Computed values

At the mBEEF level, orthorhombic Pd<sub>11</sub>Mn [Immm, No. 71] (spin-polarized, FM) shows a DOS within ~0.4 eV of E<sub>F</sub> of 1.045 states/eV per atom, a spin polarization near the Fermi level of -22.40 % and a maximum spin magnetic moment on a single atom of 4.194 μ_B. At the HSE06 level, Mn5Ga2Ge [I-4m2] (-1% biaxial strain in the (001) plane) (remark: not the ground state) shows a DOS within ~0.4 eV of E<sub>F</sub> of 0.409 states/eV per atom and a maximum spin magnetic moment on a single atom of 4.436 μ_B. At the LAK level, Pb4GeSi7 [P3m1] (at 2 GPa) (remark: doubtful: the cell's symmetry or starting geometry may have kept it from a lower structure) shows a DOS within ~0.4 eV of E<sub>F</sub> of 0.389 states/eV per atom. According to N12-SX, triclinic TiZrSi<sub>4</sub> [P-1, No. 2] (applied [100]–[010] shear of +4.5%) has a DOS within ~0.4 eV of E<sub>F</sub> of 0.235 states/eV per atom. At the r²SCAN level, W3MoCu2Co10 [P4/mmm] shows a DOS within ~0.4 eV of E<sub>F</sub> of 0.701 states/eV per atom, a spin polarization near the Fermi level of -22.62 % and a maximum spin magnetic moment on a single atom of 1.678 μ_B. At the GFN1-xTB (tight binding) level, hexagonal W<sub>3</sub>TaSe<sub>8</sub> [P-6m2, No. 187] ((0001)-plane biaxial strain: +1.6%, cell clamped out of plane) shows a DOS within ~0.4 eV of E<sub>F</sub> of 0.301 states/eV per atom, an E(ε) − E(0) of 5.488 meV atom⁻¹ and a ⟨σ<sub>∥</sub>⟩ (tension positive) of 2.919 GPa. At the r2SCAN+rVV10 level, TaMo6Cr [Cm] shows a DOS within ~0.4 eV of E<sub>F</sub> of 0.536 states/eV per atom. At the r²SCAN level, Ca2YFe3O8 [P4/mmm] shows a DOS within ~0.4 eV of E<sub>F</sub> of 0.214 states/eV per atom, a spin polarization near the Fermi level of -42.20 % and a maximum spin magnetic moment on a single atom of 4.056 μ_B. At the mBEEF level, rhombohedral Sn<sub>8</sub>AuPt<sub>3</sub> [R-3, No. 148] (at 1.5 gigapascals) shows a DOS within ~0.4 eV of E<sub>F</sub> of 0.473 states/eV per atom. At the r²SCAN level, tetragonal CuPt<sub>6</sub>Fe [I4/mmm, No. 139] shows a DOS within ~0.4 eV of E<sub>F</sub> of 0.868 states/eV per atom and a maximum spin magnetic moment on a single atom of 3.472 μ_B. At the r²SCAN level, cubic Al<sub>4</sub>NiCoO<sub>8</sub> [F-43m, No. 216] (remark: not the ground state) shows a DOS within ~0.4 eV of E<sub>F</sub> of 0.267 states/eV per atom, a spin polarization near the Fermi level of -100 % and a maximum spin magnetic moment on a single atom of 2.529 μ_B. According to HSE06, orthorhombic InAlZr<sub>4</sub> [Pmma, No. 51] has a DOS within ~0.4 eV of E<sub>F</sub> of 0.756 states/eV per atom.